Simulation summary

magnesium rhodium gallium boride (Mg2Rh5GaB2) in P4/mbm, #127, Rh 3d core level, reference: rhodium, in space group 225 by r2SCAN → binding energy E_B (E_F = 0) 307.14 eV, core-level shift -0.06 eV, initial-state core-level shift -0.47 eV, final-state part of the XPS binding energy shift 0.41 eV